DFT results

We ran PBE on orthorhombic Ba3O9Ti2Zr (space group Pmm2) and found that its effective mass of electrons is 0.70 m0.
We ran LDA on monoclinic S3SeZn4 (space group Pm) (under uniaxial strain of +1.5% in the [001] direction) and found that its effective mass of electrons is 0.16 m0.
We ran LDA on trigonal Ge2Sc2Se5 (space group P-3m1) and found that its effective mass of electrons is 0.23 m0.
We ran PBEsol on zircon-type scandium phosphate (under uniaxial strain of -1.5% in the [110] direction) (remark: doubtful) and found that its effective mass of electrons is 2.16 m0.
When orthorhombic AlNbO6Pb2 (space group Pmm2) is calculated with PBE (remark: doubtful), the effective mass of electrons is 1.07 m0.
We ran LDA on rhombohedral Al2GaO6Sc (space group R3) (-0.75% biaxial strain parallel to (0001)) and found that its effective mass of electrons is 0.46 m0.
When tetragonal Al2GaN4Sc (space group P-42m) is calculated with PBEsol, the effective mass of electrons is 0.31 m0.
We ran r2SCAN on orthorhombic O6SnSr2Ti (space group Amm2) (remark: doubtful) and found that its effective mass of electrons is 1.41 m0.